DFT results

| compound | space group | functional | conduction-band effective mass [m0] |
|---|---|---|---|
| Ca5AlTi3NbSi5O25 | P-1 | r²SCAN | 2.30 |